Computed values

Ti2Pd3Au4 (space group C2/m), on the lattice of Hf2Pd3Au4 by HSE06 hybrid DFT => average DOS within approximately ±0.2 eV of the Fermi level 0.310 states/eV per atom
GaFeMn6O2 (space group #225) by MS-B86bl => average DOS within approximately ±0.2 eV of the Fermi level 0.426 states/eV per atom, spin polarization ratio near the Fermi energy 8.87 %, maximum atom-resolved spin moment 3.246 Bohr magnetons
Nb3Os (space group P4/mmm) by r2SCAN meta-GGA => average DOS within approximately ±0.2 eV of the Fermi level 0.457 states/eV per atom, ⟨v_F⟩ 6.321 10⁵ m/s
NiPdGe2 (space group #11), at 6 gigapascals by optB88-vdW => average DOS within approximately ±0.2 eV of the Fermi level 0.339 states/eV per atom
NbZr2S3Te3 (space group #156) by SOGGA => average DOS within approximately ±0.2 eV of the Fermi level 0.582 states/eV per atom
Sc4La2As2S (space group #8), (001) in-plane biaxial strain of -2.4% by DFT (PBEsol) => average DOS within approximately ±0.2 eV of the Fermi level 0.915 states/eV per atom, strain energy 9.417 meV/atom, mean in-plane normal stress in the tension-positive convention -2.768 GPa
La3CP (space group #63) by DFT (PBEsol) => average DOS within approximately ±0.2 eV of the Fermi level 0.885 states/eV per atom, VRH shear modulus G 34.94 GPa, isotropic Young's modulus in the Voigt–Reuss–Hill (VRH) scheme 89.17 GPa, ν_VRH 0.276, aggregate compressional wave velocity V_P 4.165 km s⁻¹, isotropic aggregate V_S 2.316 km s⁻¹
WHf2C2N (space group #44) by AM05 => average DOS within approximately ±0.2 eV of the Fermi level 0.314 states/eV per atom
Mg6MnAs2 (space group P-62m), -1.5% uniaxial strain along [0001] by TPSS => average DOS within approximately ±0.2 eV of the Fermi level 0.541 states/eV per atom, spin polarization ratio near the Fermi energy -59.17 %, maximum atom-resolved spin moment 3.572 Bohr magnetons
HfNb4CN4 (space group R3m) by r2SCAN meta-GGA => average DOS within approximately ±0.2 eV of the Fermi level 0.382 states/eV per atom
InPd2Hf (space group #123), -0.75% axial strain in the [100] direction by r2SCAN meta-GGA => average DOS within approximately ±0.2 eV of the Fermi level 0.460 states/eV per atom, ⟨v_F⟩ 4.436 10⁵ m/s, strain energy 0.290 meV/atom, uniaxial stress (tension positive) -0.648 GPa
BaMoF6 (space group R-3) by DFT (PBEsol) (remark: doubtful: the average over energy may be far from the value at the Fermi level itself, and can even change the other way) => average DOS within approximately ±0.2 eV of the Fermi level 0.982 states/eV per atom
Zr4NiN5 (space group #87) by PBEsol+SOC => average DOS within approximately ±0.2 eV of the Fermi level 0.462 states/eV per atom, maximum atom-resolved spin moment 1.027 Bohr magnetons, maximum absolute site-resolved orbital moment m_orb 0.157 Bohr magnetons
CoW4Nb5 (space group #123), (100) in-plane biaxial strain of -1.5% by DFT (PBEsol) (remark: not the ground state; doubtful) => average DOS within approximately ±0.2 eV of the Fermi level 0.781 states/eV per atom, strain energy 9.298 meV/atom, mean in-plane normal stress in the tension-positive convention -6.010 GPa
SnSc4PTe2 (space group #10) by DFT-LDA => average DOS within approximately ±0.2 eV of the Fermi level 0.419 states/eV per atom
AgCrZr2 (space group #123), (001) in-plane biaxial strain of -2% by vdW-DF3-opt2 => average DOS within approximately ±0.2 eV of the Fermi level 1.015 states/eV per atom, ⟨v_F⟩ 3.029 10⁵ m/s
Co3RhC (space group #221) by DFT (PBEsol) => average DOS within approximately ±0.2 eV of the Fermi level 1.627 states/eV per atom, spin polarization ratio near the Fermi energy -31.09 %, VRH shear modulus G 89.07 GPa, isotropic Young's modulus in the Voigt–Reuss–Hill (VRH) scheme 234.0 GPa, elastic modulus C11 373.9 GPa, elastic modulus C12 126.9 GPa
Ga2CuTlTe4 (space group #121) by r²SCAN+SOC => average DOS within approximately ±0.2 eV of the Fermi level 0.493 states/eV per atom
MnFeHfSi2 (space group I-4m2) by HSE06 hybrid DFT (remark: doubtful: it relaxed to a cell whose proportions differ from the given one's by over 8%) => average DOS within approximately ±0.2 eV of the Fermi level 0.267 states/eV per atom, spin polarization ratio near the Fermi energy -17.66 %, maximum atom-resolved spin moment 3.554 Bohr magnetons
Re5Mo3 (space group #123), in the Mo3Cr5 lattice by PBEsol+SOC => average DOS within approximately ±0.2 eV of the Fermi level 0.777 states/eV per atom
Al2MoTi3 (space group #164), +1.5% axial strain in the [0001] direction by r2SCAN meta-GGA (remark: doubtful: the average over energy may be far from the value at the Fermi level itself, and can even change the other way) => average DOS within approximately ±0.2 eV of the Fermi level 0.411 states/eV per atom
Ru4WMo5 (space group #123) by DFT (PBEsol) => average DOS within approximately ±0.2 eV of the Fermi level 1.312 states/eV per atom
SnMn3 (space group #225) by OFR2 (remark: not the ground state) => average DOS within approximately ±0.2 eV of the Fermi level 0.707 states/eV per atom, ⟨v_F⟩ 2.346 10⁵ m/s, spin polarization ratio near the Fermi energy 49.38 %, maximum atom-resolved spin moment 3.051 Bohr magnetons [observed: SnMn3 (phase not stated): ordered moment = 3 μB (for Mn, approximate, non-collinear 120 degree order)]
IrGe (space group #62) by SCAN => average DOS within approximately ±0.2 eV of the Fermi level 0.522 states/eV per atom
Al2CuAg3 (space group #38) by AM05 => average DOS within approximately ±0.2 eV of the Fermi level 0.256 states/eV per atom
Nb4Ta5 (space group #139), +3% axial strain in the [001] direction by WC => average DOS within approximately ±0.2 eV of the Fermi level 1.435 states/eV per atom
Hf3InP (space group Cmcm), +1.6% uniaxial strain along [010] by HISS => average DOS within approximately ±0.2 eV of the Fermi level 0.509 states/eV per atom
ZrTeS2 (space group #6), (001) in-plane biaxial strain of +1% by DFT-LDA => average DOS within approximately ±0.2 eV of the Fermi level 0.066 states/eV per atom
VSiO2 (space group #166) by DFT-LDA => average DOS within approximately ±0.2 eV of the Fermi level 0.635 states/eV per atom, ⟨v_F⟩ 3.679 10⁵ m/s
Bi2Sc2Rb2Te (space group #139) by SCAN => average DOS within approximately ±0.2 eV of the Fermi level 0.272 states/eV per atom
CuIr3Hf2Si4 (space group #115) by optB86b-vdW => average DOS within approximately ±0.2 eV of the Fermi level 0.587 states/eV per atom
CuAgS6 (space group #12) by BEEF-vdW => average DOS within approximately ±0.2 eV of the Fermi level 0.349 states/eV per atom